Calculations on ZrNb$_5$ (C2/m, monoclinic) with r2SCAN yield a mean distance from the Zr site to its 14 nearest neighbours of 3.091 Å.